According to HSE06, interstitial sodium near the interface of SiO$_{2}$ on Si$_{3}$N$_{4}$ (4.8 Å into the amorphous Si3N4 from interface 2, bonded to 1 H + 3 N at charge +1) (remark: one site in one model) has a total spin magnetisation in charge state +1 of 0.00 μB, a shortest interatomic distance from the Na atom to a bonded neighbour, H, charge state +1 of 2.240 angstrom and an atomic charge of Na in the intrinsic atomic orbital basis, charge state +1 of 0.81 e. According to HSE06, a Si dangling bond back-bonded to two O and one Ge near the SiO$_{2}$/Ge(001) interface (1.1 Å deep in a-SiO$_{2}$, measured from interface 2) (remark: one site in one model) has a total spin magnetisation in charge state 0 of 1 μB, a shortest interatomic distance from the Si atom to a bonded neighbour, O, charge state 0 of 1.607 angstrom, an atomic charge of Si in the intrinsic atomic orbital basis, charge state 0 of 1.03 e and a maximum on-site spin moment from Hirshfeld partitioning, on Si, charge state 0 of 0.53 μB. At the HSE06 level, the nitrogen vacancy with an added oxygen atom near the interface of Al$_{2}$O$_{3}$ deposited on GaN(0001) (distance from interface 1 4.1 Å, within GaN, (0001) Ga-face in contact with Al$_{2}$O$_{3}$) (remark: one site in one model) shows a total spin magnetisation in charge state +1 of 0.00 μB, a shortest interatomic distance from the O atom to a bonded neighbour, Ga, charge state +1 of 2.034 angstrom and an atomic charge of O in the intrinsic atomic orbital basis, charge state +1 of -0.70 e. According to HSE06, the As_Al substitutional defect near the Al$_{2}$O$_{3}$/In$_{0.5}$Ga$_{0.5}$As(001) interface (cation-terminated In$_{0.5}$Ga$_{0.5}$As face) (3.2 Å into the amorphous Al2O3 from interface 1, the upper cation-terminated (001) face of In0.5Ga0.5As against Al2O3, at a site bonded to 4 O) (remark: one site in one model) has a total spin magnetisation in charge state 0 of 0.00 μB, a shortest interatomic distance from the As atom to a bonded neighbour, O, charge state 0 of 1.827 angstrom and an atomic charge of As in the intrinsic atomic orbital basis, charge state 0 of 1.37 e. At the HSE06+D3(BJ) level, an O dangling bond (backed by one Si) with added H near the interface of amorphous SiO2 on monolayer MoS2 (0.8 Å deep in a-SiO$_{2}$, measured from interface 2) (remark: one site in one model) shows a total spin magnetisation in charge state 0 of 0.00 μB. At the HSE06 level, interstitial hydrogen close to the interface of SiO$_{2}$ with the (1-100) face of 4H-SiC (amorphous SiO$_{2}$ layer, 1.7 Å away from interface 1, bonded to 1 oxygen atom(s) when the charge is +1 and 1 when it is -1) (remark: one site in one model) shows a total spin magnetisation in charge state +1 of 0.00 μB, a shortest interatomic distance from the H atom to a bonded neighbour, O, charge state +1 of 0.999 angstrom and an atomic charge of H in the intrinsic atomic orbital basis, charge state +1 of 0.40 e. At the HSE06 level, an adatom of N on free-standing monolayer GaSe (remark: the same atoms are lower as another defect; such sites, shapes and spins missed their lab check) shows a net spin polarization N_↑ − N_↓ in the +1 charge state of 2 μB, a nearest-neighbor N–Se distance in charge state +1 of 1.70 angstrom, a q$_{Bader}$(N), charge state +1 of -0.94 e, a net spin polarization N_↑ − N_↓ in the 0 charge state of 1 μB, a nearest-neighbor N–Se distance in charge state 0 of 1.78 angstrom and a N atom height h relative to the outer atomic plane of the sheet at charge 0 of 0.27 angstrom. At the HSE06 level, C on O's site with added H near the interface of amorphous HfO2 on amorphous InGa3Zn2O8 (1.9 Å into the amorphous InGa3Zn2O8 from interface 1) (remark: one site in one model; the passivant doesn't stay bonded at the defect) shows a total spin magnetisation in charge state +4 of 1 μB and a maximum on-site spin moment from Hirshfeld partitioning, on C, charge state +4 of 0.52 μB. At the HSE06 level, interstitial oxygen near the interface between amorphous HfO$_{2}$ and the underlying amorphous Al$_{2}$O$_{3}$ (1.7 Å deep in the a-Al$_{2}$O$_{3}$ layer measured from interface 1, with bonds to 2 Al and 1 Hf when charged +2, and to 3 Al when charged -2) (remark: one site in one model; its depth differs with its charge) shows a total spin magnetisation in charge state -2 of 0.00 μB, a shortest interatomic distance from the O atom to a bonded neighbour, Al, charge state -2 of 1.780 angstrom and an atomic charge of O in the intrinsic atomic orbital basis, charge state -2 of -0.92 e. At the HSE06-D3(BJ) on r2SCAN+rVV10 geometries level, a single phosphorus atom on a suspended single-layer 1H-WS$_{2}$ membrane with one sulfur atom missing from its upper side (at the penetration transition state) (remark: bonds of the sheet break open; new bonds form within the sheet; a lower path may be missing) shows a total magnetic moment μ$_{tot}$ (spin contribution) of 1 μB and a calculated Γ-point energy gap E$_{g}$ in a supercell with 80 sheet atoms of 0.84 eV. At the HSE06 level, a Zn vacancy with added H near the interface of amorphous Al2O3 on ZnO(11-20) (2.3 Å deep in ZnO, measured from interface 1) (remark: one site in one model) shows a total spin magnetisation in charge state +1 of 0.00 μB, a shortest interatomic distance from the H atom to a bonded neighbour, O, charge state +1 of 0.971 angstrom and an atomic charge of H in the intrinsic atomic orbital basis, charge state +1 of 0.40 e. At the r2SCAN level, a single Ni interstitial in amorphous SiOₓ, x = 1.75 (charge state 0, averaged over the lowest-energy site in each cell) (remark: the glass is a bond-switching model) shows a net spin magnetization of 0.0 μB.